DFT results

Ge$_{2}$HfTiO$_{6}$ (Fm-3m); AM05; computed band-gap energy: 1.73 eV
cuprite (Cu$_{2}$O), (111) in-plane biaxial strain of -1.2%; optB88-vdW; E(ε) − E(0): -0.159 meV atom⁻¹; average in-plane stress (tensile positive): 0.088 GPa
GaAl$_{2}$Br$_{9}$ (P-3m1); PET-MAD-S 1.6 (machine-learned potential); ΔE$_{f}$: -0.89 eV per atom
Co$_{2}$Cu$_{2}$Si (Ccc2); GGA-PBE; largest local magnetic moment (spin contribution): 1.110 Bohr magnetons
zinc-blende CdTe (F-43m); LDA; CBM effective mass: 0.05 m₀; vs lab value: electron mass 0.11 m_e (density-of-states)
Sc$_{5}$AlN$_{6}$ (P31m); GGA-PBEsol; lowest optical-branch frequency at the BZ center (negative for an imaginary mode): 204.6 cm⁻¹
HgZnSSe (P3m1); PET-MAD-S 1.6 (machine-learned potential); bulk modulus B$_{0}$: 57 GPa
Mg$_{3}$Ni$_{3}$VO$_{8}$ (C2/m); PBE+U; V/N: 10.1 Å³ per atom